Calculated properties

- HfZr2BC (C2/c): HSE06 E_f -0.7 eV/atom
- MoPd4 (R-3m): MACE-MPA-0 (machine-learned potential) E_f 0.0 eV/atom
- AcLaTl2Se2S2 (P2/m): MACE-MPA-0 (machine-learned potential) E_f -1.5 eV/atom
- TiReSSe3 (P3m1): MACE-MPA-0 (machine-learned potential) (remark: doubtful: it includes the strain energy of another functional's geometry) E_f -0.6 eV/atom